crystal, space group, case, theory, remark, quadrupole coupling eQVzz/h of ⁶⁹Ga [MHz], net spin on the atom (in its Voronoi cell) [electrons]
wurtzite GaN, P63mc, "Li on Ga's site next to Mn on Ga's site, charge +1, spin 1/2, about Cs symmetry, nucleus: Ga with 4 N at 1.92 to 1.96 Å, 6.12 Å from the atom with the most spin, mean of 2 alike", r²SCAN on HSE06 geometries, the ground state is unsure; may not be the lowest state of this charge; may be spin-contaminated, 14.5, 0.007
beta-gallium sesquioxide, -, "Ca_Ga-Cl_O complex, charge +2, spin 1, on the Ga site with 4 O at a mean 1.84 Å and the O site with 3 Ga at a mean 1.91 Å, about C1 symmetry, nucleus: Ga with 4 O at 1.81 to 1.89 Å, 1.89 Å from the atom with the most spin", r²SCAN on HSE06 geometries, -, 31.2, -0.005